1. a CuInP2S6-type monolayer of CuInP2Se6, at +1% biaxial strain, relaxed from a polar start, dipole pointing up: HSE06 on r2SCAN+rVV10 geometries (remark: not checked against measurements) E<sub>VBM</sub>(K) − E<sub>vac</sub> (top side) -6.115 eV, zone-center conduction-band minimum (CBM) measured from the upper-surface vacuum level -4.143 eV
2. a bilayer of BiTeBr (Te-Bi-Br from the bottom) on BiTeBr (Br-Bi-Te from the bottom) in AcB CaB stacking, sites lettered from the bottom, anions in capitals: r2SCAN+rVV10 (remark: not checked against measurements) energy of the valence band top at the Gamma point measured from the vacuum level above -6.365 eV, share of the VBM partial charge density in layer 1 from the bottom 50 %, share of the VBM partial charge density in layer 2 from the bottom 50 %, zone-center conduction-band minimum (CBM) measured from the upper-surface vacuum level -4.860 eV, layer 1 contribution to the CBM (layers counted from the bottom) 54 %, layer 2 contribution to the CBM (layers counted from the bottom) 46 %
3. a parallel bilayer of MgCl2 on ZrS2 in AbC AbC stacking, sites lettered from the bottom, anions in capitals, strained to a common lattice: r2SCAN+rVV10 (remark: not checked against measurements) energy of the valence band top at the Gamma point measured from the vacuum level above -6.680 eV, share of the VBM partial charge density in layer 1 from the bottom 100 %, share of the VBM partial charge density in layer 2 from the bottom 0.00 %, vacuum-aligned CBM at M (top-side vacuum reference) -5.226 eV, layer 1 contribution to the CBM (layers counted from the bottom) 100 %, layer 2 contribution to the CBM (layers counted from the bottom) 0.00 %
4. anti-aligned CdCl<sub>2</sub>-on-ZrSe<sub>2</sub> bilayer in the AbC AcB registry, stacking listed bottom to top, anions in uppercase, layers strained to a common in-plane lattice constant: rev-vdW-DF2 with spin-orbit coupling (remark: not checked against measurements) energy of the valence band top at the Gamma point measured from the vacuum level above -5.578 eV, share of the VBM partial charge density in layer 1 from the bottom 100 %, share of the VBM partial charge density in layer 2 from the bottom 0.00 %, vacuum-aligned CBM at M (top-side vacuum reference) -5.253 eV, layer 1 contribution to the CBM (layers counted from the bottom) 100 %, layer 2 contribution to the CBM (layers counted from the bottom) 0.00 %
5. a 4-layer stack of GaS in AbbA CaaC AccA CbbC stacking, sites lettered from the bottom, anions in capitals: DFT-LDA (remark: not checked against measurements) VBM relative to the vacuum level above -5.831 eV, conduction-band minimum (CBM) measured from the upper-surface vacuum level -4.224 eV
6. α-In<sub>2</sub>Se<sub>3</sub>-type Ga<sub>2</sub>Te<sub>3</sub> monolayer, relaxation started from the polar configuration with the tetrahedral metal site below the octahedral one: r2SCAN meta-GGA (remark: not checked against measurements; the polar form is unstable; another form is lower than the polar one) VBM relative to the vacuum level above -5.387 eV, conduction-band minimum (CBM) measured from the upper-surface vacuum level -4.939 eV
7. a bilayer of SnSSe (Se-Sn-S from the bottom) on SnSSe (S-Sn-Se from the bottom) in AbC AcB stacking, sites lettered from the bottom, anions in capitals: rev-vdW-DF2 with spin-orbit coupling (remark: not checked against measurements) energy of the valence band top at the Gamma point measured from the vacuum level above -6.292 eV, share of the VBM partial charge density in layer 1 from the bottom 55 %, share of the VBM partial charge density in layer 2 from the bottom 46 %, vacuum-aligned CBM at M (top-side vacuum reference) -5.732 eV, layer 1 contribution to the CBM (layers counted from the bottom) 37 %, layer 2 contribution to the CBM (layers counted from the bottom) 63 %
8. parallel bilayer of GaSe-type AlS on PtS<sub>2</sub> in AbC AbbA stacking, stacking listed bottom to top, anions in uppercase, layers strained to a common in-plane lattice constant: optB86b-vdW (remark: not checked against measurements) VBM relative to the vacuum level above -5.981 eV, conduction-band minimum (CBM) measured from the upper-surface vacuum level -4.470 eV
9. a bilayer of ZrSSe (S-Zr-Se from the bottom) on ZrSSe (Se-Zr-S from the bottom) in AcB AcB stacking, sites lettered from the bottom, anions in capitals: rev-vdW-DF2 with spin-orbit coupling (remark: not checked against measurements) energy of the valence band top at the Gamma point measured from the vacuum level above -5.872 eV, share of the VBM partial charge density in layer 1 from the bottom 50 %, share of the VBM partial charge density in layer 2 from the bottom 50 %, vacuum-aligned CBM at M (top-side vacuum reference) -5.429 eV, layer 1 contribution to the CBM (layers counted from the bottom) 50 %, layer 2 contribution to the CBM (layers counted from the bottom) 50 %
10. an α-In2Se3-type monolayer of AlGaSSe2 (Se-Al-S-Ga-Se from the bottom), the polar form is the one with its fourfold metal below, in the reversed form with its fourfold metal above, on the polar form's lattice: HSE06 on r2SCAN+rVV10 geometries (remark: not checked against measurements; the polar form has no barrier to reversal) energy of the valence band top at the Gamma point measured from the vacuum level above -5.183 eV, zone-center conduction-band minimum (CBM) measured from the upper-surface vacuum level -3.016 eV
11. two-layer MgCl<sub>2</sub> in parallel orientation (bottom layer AbC, top layer BcA), stacking listed bottom to top, anions in uppercase: rev-vdW-DF2 (remark: not checked against measurements) VBM relative to the vacuum level above -8.321 eV, conduction-band minimum (CBM) measured from the upper-surface vacuum level -2.556 eV
12. bilayer of α-In2Se3-type In2Te3 (fourfold side up) on α-In2Se3-type In2Te3 (fourfold side down) in AbBcA BcAaB stacking, stacking listed bottom to top, anions in uppercase: HSE06 on r2SCAN+rVV10 geometries (remark: not checked against measurements; a layer's own planes slip at some shifts, so it may keep its form only by symmetry) valence band maximum at 0.33 of the way from Γ to M relative to the upper vacuum level -4.879 eV, share of the VBM partial charge density in layer 1 from the bottom 50 %, share of the VBM partial charge density in layer 2 from the bottom 50 %, zone-center conduction-band minimum (CBM) measured from the upper-surface vacuum level -3.808 eV, layer 1 contribution to the CBM (layers counted from the bottom) 50 %, layer 2 contribution to the CBM (layers counted from the bottom) 50 %
13. pair of parallel-oriented MoSi<sub>2</sub>N<sub>4</sub> septuple layers stacked AbBcBbA BcCaCcB from bottom to top, +4% equibiaxial strain, bottom-up stacking notation, uppercase anions: optB86b-vdW (remark: not checked against measurements) VBM relative to the vacuum level above -5.061 eV, conduction-band minimum (CBM) measured from the upper-surface vacuum level -4.300 eV
14. α-In<sub>2</sub>Se<sub>3</sub>-type monolayer of AlInS<sub>2</sub>Se with S-Al-Se-In-S stacking from the bottom, relaxation started from the polar configuration with the tetrahedral metal site below the octahedral one: PBEsol with spin-orbit coupling (remark: not checked against measurements; another form is lower than the polar one) energy of the valence band top at the Gamma point measured from the vacuum level above -6.304 eV, zone-center conduction-band minimum (CBM) measured from the upper-surface vacuum level -5.371 eV
15. AbC BaC-stacked PtSSe on PtSe<sub>2</sub>, with PtSSe ordered Se-Pt-S from the bottom, stacking listed bottom to top, anions in uppercase, layers strained to a common in-plane lattice constant: rev-vdW-DF2 with spin-orbit coupling (remark: not checked against measurements) E<sub>VBM</sub> − E<sub>vac</sub> (top-side vacuum, k at 0.24 of Γ→K) -6.027 eV, share of the VBM partial charge density in layer 1 from the bottom 55 %, share of the VBM partial charge density in layer 2 from the bottom 45 %, E<sub>CBM</sub> − E<sub>vac</sub>(top) at 0.50 of the way from Γ to M -5.414 eV, layer 1 contribution to the CBM (layers counted from the bottom) 59 %, layer 2 contribution to the CBM (layers counted from the bottom) 41 %
16. two-layer MgBr<sub>2</sub> in parallel orientation (bottom layer AbC, top layer BcA), stacking listed bottom to top, anions in uppercase: DFT-LDA (remark: not checked against measurements) VBM relative to the vacuum level above -7.416 eV, conduction-band minimum (CBM) measured from the upper-surface vacuum level -2.828 eV